Computed values

* InGaZnO4 (amorphous), O atom (neighbours Ga at 1.84 Å (which has 4 O), Ga at 1.89 Å (3 O), Zn at 1.92 Å (5 O); 2.82 Å from the defect) at an O vacancy (charge +1; the missing O was bonded to 1 In and 3 Ga; nearest metals Ga at 2.0 Å, Ga at 2.3 Å, Ga at 2.4 Å, In at 2.5 Å and Ga at 3.7 Å): DFT-r2SCAN (remark: a learned potential made the glass; it may ionize in a larger cell; this form is never the stable one in HSE06) s-orbital spin population in the atom's PAW sphere 0.007 electrons, np↑ − np↓ within the atomic PAW sphere 0.036 electrons
* 3C-SiC (space group F-43m), Ti on Si's site, neutral, 1e20 defects/cm³: r²SCAN + T-matrix and Boltzmann transport (remark: this method missed its lab check; may not be converged in the phonon mesh) κL (300 K, defect mass perturbation only) 365 W m-1 K-1, LTC at room temperature with the defect modelled solely by changes in interatomic force constants 340 W m-1 K-1
* α-cristobalite SiO2(101) with 4.9 single silanols per nm², reaction O-SiH(NMe2)2* + H2O → O-SiH(NMe2)(OH)* + HNMe2 (co-reactant's ligand exchange; following O-H* + SiH(NMe2)3 → O-SiH(NMe2)2* + HNMe2; the grafted Si is bonded to one O of the surface), 1.63 nm² cell: r²SCAN+rVV10 (remark: not checked against measurements; other bonds change too; the by-product is still bonded) E(adsorbed products) − E(separated reactants), before desorption -0.44 eV, desorption energy of the gaseous product 0.00 eV
* W(CO) adsorbed on W(110): rev-vdW-DF2 q_Bader(ads) -0.55 e, ΔΦ_ads at an area of 1.14 nm² per adsorbate -0.14 eV, highest harmonic wavenumber of the adsorbate 1611 cm^-1
* gas-phase dissociation Hf(CH2Ph)Cl3 → HfCl3 + CH2Ph: PBE0-D3(BJ)//ωB97X-D3(BJ) (remark: not checked against measurements) bond cleavage energy at 0 K 2.93 eV
* MoOCl4 on the bare rhodium (111) surface, coverage 1.01 × 10¹⁴ cm⁻², molecular state: r²SCAN+rVV10 (remark: at best metastable, as a reacted form is lower in r2SCAN+rVV10) deformation energy of the substrate 0.18 eV, adsorbate deformation energy 0.99 eV, interaction energy of the deformed adsorbate and surface -4.94 eV, non-local dispersion part of the adsorption energy -0.90 eV, ΔZPE_ads -0.01 eV, highest harmonic vibrational frequency of the adsorbate 978 cm^-1
* bare Ru(0001), C atom (in C4H9S; bonded to 2 H, C and S) of reacted BuSH (split into C4H9S (on Ru) and H (on Ru)), coverage 0.99 per nm²: PBEsol ΔSCF on r²SCAN+rVV10 geometries (remark: not checked against measurements; other products may be lower) core-level C 1s binding-energy shift (relative to C bonded to 2 H, C and S in gaseous BuSH, after adding the adsorbate-free surface's work function) -1.26 eV
* gaseous HOI⁻, doublet, anion of: hypoiodous acid: ωB97X-D3(BJ) mode 1 harmonic frequency (3 modes sorted low to high) 214 cm^-1, mode 2 harmonic frequency (3 modes sorted low to high) 644 cm^-1, mode 3 harmonic frequency (3 modes sorted low to high) 3825 cm^-1
* single-layer In2S3 with an α-In2Se3-type structure, at +4% biaxial strain, uniform polarization reversal at fixed lattice, starting with the fourfold metal below and sixfold above, s is the path length over all atoms: r²SCAN+rVV10 (remark: not checked against measurements) energy relative to the start at s = 2.11 Å 82.5 meV per 5-atom cell, energy relative to the start at s = 2.4 Å 83.4 meV per 5-atom cell
* hexagonal TaN (tantalum mononitride) (space group P-62m), O interstitial, lowest-energy site, O coordinated by 4 Ta and 6 N, O from H2O with H2 as by-product: r²SCAN+rVV10 on rescaled r²SCAN geometries (remark: not checked against measurements) solution energy without ZPE correction -0.01 eV, ZPE-corrected solution energy (ZPE from r2SCAN) -0.19 eV
* CH3C(CH2)NH2 adsorbate on Co(0001): detailed balance with unit sticking on rev-vdW-DF2 (remark: this method missed its lab check on binding energies) log10 of the desorption rate constant in s⁻¹ at 200 °C 2.5, log10 of the desorption rate constant in s⁻¹ at 300 °C 5.3, log10 of the desorption rate constant in s⁻¹ at 400 °C 7.2
* amorphous In-Ga-Zn oxide (In:Ga:Zn = 2:1:1), Ga atom (bonded to 5 O; 3.88 Å from the defect) at an O vacancy holding one H (charge -1; as H on metal; the missing O was bonded to 1 In, 1 Ga and 2 Zn; nearest metals In at 1.8 Å, Zn at 2.0 Å, Zn at 2.3 Å, Ga at 2.7 Å and Ga at 3.5 Å): HSE06 on r²SCAN geometries (remark: such values missed their lab check; a learned potential made the glass; it may ionize in a larger cell; metals trap two of the electrons, and in HSE06 such forms are almost never as stable as charge +1) nuclear quadrupole coupling constant C_Q of ⁷¹Ga -13.9 MHz
* K + Rh system (two neutral atoms in free space), lowest electronic state found, relative to the separated-atom limit: scalar-relativistic ωB97M-V (remark: not checked against measurements) two-body interaction energy at 0.6 Å separation 874.7 eV, two-body interaction energy at 0.7 Å separation 522.1 eV, two-body interaction energy at 0.8 Å separation 305.4 eV, two-body interaction energy at 0.9 Å separation 181.9 eV, two-body interaction energy at 1 Å separation 111.6 eV, two-body interaction energy at 1.1 Å separation 70.03 eV
* initially bare TiN(100), then modified (N replaced by O: 8.4 per nm²), recoil ejection of O from the surface, O recoil perpendicular to and away from the surface, site 0.18 Å below the outermost atom, 5 O–Ti surface bonds, cell area 0.71 nm², 0 K: r²SCAN molecular dynamics (remark: not checked against measurements) estimated final outward KE of ejected O following a recoil of 9.712 eV 0.47 eV, estimated final outward KE of ejected O following a recoil of 12.12 eV 3.01 eV
* regular Si-Si bond with added 2 F near the interface of SiO2 on Si(001), 0.2 Å from interface 2 on the amorphous SiO2 side: DFT-r2SCAN (remark: one site in one model; shallow levels aren't counted) single stable charge state over the full range of EF in the Si gap 0.00 e
* the gas-phase dissociative electron attachment e⁻ + ZnMe(OH) → ZnMe + OH⁻: ωB97M-V//ωB97X-D3(BJ) (remark: not checked against measurements) thermochemical threshold at 0 K 2.66 eV
* the aqueous equilibrium [In(H2O)6]³⁺ + C2H3N3 ⇌ [In(C2H3N3)(H2O)5]³⁺ + H2O, ligand, in any protonation state: 1,2,4-triazole: r²SCAN-D4/SMD//B3LYP-D4 with no outer waters (remark: the same calculation in ωB97M-V/SMD missed its lab check; the method's mean absolute error on like measurements is 8.8 log units) log K for binding at 25 °C 1.3
* ZnTe (space group F-43m), Hf on Zn's site: DFT-HSE06 ZPL (e⁻ capture at q = +2) 1.37 eV, Franck–Condon shift for electron capture at charge +2 0.16 eV, ⟨ħω⟩ (e⁻ capture, initial q = +2) 20 meV, lower bound on the HR factor for electron capture at charge +2 8.0, classical barrier for electron capture by multiphonon emission at a center of charge +2 2.37 eV, luminescence peak if a centre of charge +2 captures an electron radiatively 1.22 eV
* an adatom of Ti on free-standing monolayer 1T-SnSe2: DFT-HSE06 (remark: the same atoms are lower as another defect; the spin is unsure; a carrier spreads over the cell; such sites, shapes and spins missed their lab check) total magnetic moment (spin only) in charge state 0 0.0 Bohr magnetons
* AlMe3 adsorbed on bare Ge(100), with buckled dimers (p(2×2)), coverage 0.78 × 10¹⁴ cm⁻², molecular state: HSE06-D3//r²SCAN+rVV10 (remark: the same calculation in r2SCAN+rVV10 missed its lab check; counts from the monomer, though the vapour can be largely dimers; at best metastable, as a reacted form is lower in r2SCAN+rVV10) energy of adsorption, negative when adsorption is favorable -0.91 eV
* β-Si3N4 (space group P63/m), vacancy of Si, net spin 1 μB at charge -1 and 0 μB at charge -2: DFT-HSE06 (remark: such values missed their lab check) Franck–Condon energy EFC in final charge state -1, from the ground-state geometry of initial charge state -2 0.75 eV, Huang–Rhys S of the final charge state -1 after a vertical transition at the geometry of charge state -2 12, effective phonon energy ħΩ in charge state -1, along the -1/-2 configuration coordinate 54 meV, Franck–Condon energy EFC in final charge state -2, from the ground-state geometry of initial charge state -1 1.02 eV, Huang–Rhys S of the final charge state -2 after a vertical transition at the geometry of charge state -1 16, effective phonon energy ħΩ in charge state -2, along the -1/-2 configuration coordinate 55 meV
* Si2H6* → SiH3SiH2* + H* on acac-precovered Ir(111) (3.1 acac/nm²), 1.61 nm² cell, acac: acetylacetonate: harmonic transition-state theory on RPBE//rev-vdW-DF2 (remark: it may split as it lands; the layer has a lower arrangement that the search missed; the barrier may be too high, as the path starts above the reactants' lowest state; the layer rearranges into a higher form than its reference, and a lower one may exist; the search may have missed a lower arrangement of the layer; the saddle is mainly another motion than the bond's breaking; the reactant is unbound in this method, so this means little) log10 k_fwd (s⁻¹) at 200 °C -4.8, log10 k_fwd (s⁻¹) at 300 °C -2.1, log10 k_fwd (s⁻¹) at 400 °C -0.1
* gaseous Mo(CO)2, name: dicarbonylmolybdenum: r²SCAN-D4//ωB97X-D3(BJ) (remark: the singlet is spin-contaminated, so the true gap may differ much; a ground state's spin is unsure) singlet–triplet splitting ΔEST (singlet minus triplet, no ZPE) 0.10 eV
* clean Si(100)-p(2×2) surface with asymmetric dimers, Br atom (bonded to Si of the surface) of reacted TiBr4 (split into Br3Ti (on Si) and Br (on Si)), θ = 0.85 nm⁻²: PBEsol ΔSCF on r²SCAN+rVV10 geometries (remark: its lab check passed, but had no case like this; other products may be lower) Br 3d5/2 XPS binding energy referred to the vacuum level of the surface before adsorption and calibrated to a single measured peak 73.92 eV